Compound, Space group, System, Theory, Remark, Result, lab value
BaCuPTe4, No. 82, -, DFT-PBEsol, -, volume per atom 35 A^3/atom, -
LuCu2Si, No. 63, -, PET-OMAD-S (machine-learned potential), -, volume per atom 15 A^3/atom, -
Fe3Co4Ni3, No. 156, -, HSEsol, -, magnetic moment 1.9 μB per atom, -
Co2Cu2In2BiSb, No. 1, -, r²SCAN+rVV10, -, DOS within ~0.4 eV of E_F 0.548 states/eV per atom, -
CaBiSeS, No. 160, -, optB86b-vdW, -, DOS within ~0.2 eV of E_F 0.586 states/eV per atom; mean Fermi speed 4.047 10⁵ m/s, -
C13H17I2N5O2Pt, No. 2, -, rVV10, -, volume per atom 12 A^3/atom, -
CsHgCl3, No. 221, using the CsPbCl3 cell parameters, DFT (LDA), without LO-TO splitting, ω_max(Γ) 134 cm^-1, -
pyrite-type SiN2, -, +1.2% biaxial strain parallel to (001), GFN1-xTB (tight binding), doubtful, reciprocal of the direction-averaged inverse hole effective mass 1.205 m_0, -
LiZr4TiGe4, P4/m, -, DFT-PBEsol, -, bulk modulus B 122 GPa, -
Y2CoWO6, No. 148, non-spin-polarized, DFT (r2SCAN), -, DOS within ~0.2 eV of E_F 0.528 states/eV per atom; energy relative to the ferromagnetically initialized state 1343 meV per Co atom, -
CrZn, No. 129, ↑↓↑↓ spin order, DFT (LDA), -, magnetic moment 0.0 μB per atom, -
C12H8AuN5O3, C2, +0.75% biaxial strain in the (001) plane, r²SCAN+D3(BJ), -, maximum first-shell C–neighbour separation r_max 1.421 Å; out-of-plane strain normal to (001) -0.611 %, -
Y2Pt4PbGa, No. 149, -, SevenNet-l3i5 (machine-learned potential), -, E_form -0.9 eV per atom, -
lead nickelate, No. 221, -, hybrid DFT (HSE06), -, bulk modulus B 185 GPa, -
BeSn2ZnTe4, No. 12, -3% biaxial strain parallel to (001), hybrid DFT (HSE06), -, calculated E_g 0.0 eV, -
Cd5S3SeTe, No. 160, at 4 GPa, DFT (r2SCAN), -, lattice parameter a 3.904 Å; lattice parameter c 48.36 Å; mass per unit volume 6.750 g/cm³; nearest-neighbor distance averaged over all atoms 2.743 Å; minimum first-shell coordination distance d_min of Cd 2.701 Å; maximum first-shell Cd–neighbour separation r_max 2.947 Å, -
CdHg3S2TeSe, No. 44, "ordering with Imm2 symmetry, 100% of pairs unlike", PET-OMAD-S (machine-learned potential), -, volume per atom 28 A^3/atom, -
YUO4, No. 123, +2.4% biaxial strain parallel to (001), PBEsol+U+SOC, doubtful, DOS within ~0.2 eV of E_F 0.205 states/eV per atom, -
TaTi, No. 129, "+3% (100) biaxial strain, out-of-plane dimension fixed", DFT-PBEsol, -, "DOS within ~0.2 eV of E_F 1.902 states/eV per atom; mean Fermi speed 3.140 10⁵ m/s; strain energy 27.71 meV atom⁻¹; average in-plane normal stress (+ tensile, − compressive) 8.353 GPa", -
Ba2LaNbO6, No. 12, "ε = +3% along [010], all other strain components zero", DFT-PBEsol, doubtful: two programs disagree under PBEsol, strain energy 7.821 meV atom⁻¹, -
MoWRu6Ge8, R3, -, mBEEF, doubtful: it includes the strain energy of another functional's geometry, E_form -0.2 eV per atom, -
Ti2CrMo, No. 123, -, DFT-PBEsol, -, volume per atom 15 A^3/atom, -
Ge8H24N6NiO4, No. 2, -, rVV10, without LO-TO splitting, ω_max(Γ) 3404 cm^-1, -
Mn5Rh, No. 123, -, DFT (r2SCAN), -, bulk modulus B 95 GPa, -
C11b niobium disilicide, -, -, DFT (r2SCAN), -, E_form -0.4 eV per atom, NbSi2 (P6222): formation enthalpy -32.1 kcal/mol (298 K)
MoCo5Al2, No. 166, -, MACE-MPA-0 (machine-learned potential), -, elastic modulus C44 37.87 GPa; ν (Hill average) 0.417; v_L (polycrystal) 5.888 km s⁻¹; polycrystalline shear wave velocity 2.221 km s⁻¹; Θ_D (elastic) 327.7 K, -
Lu3CoO, R-3c, -, PET-OMat-S (machine-learned potential), -, volume per atom 19 A^3/atom, -
Ba2PdNiSb2, P-6m2, -, hybrid DFT (HSE06), -, E_form -0.9 eV per atom, -
Sr2NiTaO6, Fm-3m, -, TASK, -, magnetic moment 0.1 μB per atom, -
Ta4Ru3Co, No. 139, -, SevenNet-0 (machine-learned potential), -, bulk modulus B 175 GPa, -
ordered Ti0.25Zr0.75O2, No. 115, -, DFT-PBEsol, -, E_form -3.4 eV per atom, -
Co3Pt2Fe3, No. 166, -, DFT (r2SCAN), -, magnetic moment 2.0 μB per atom, -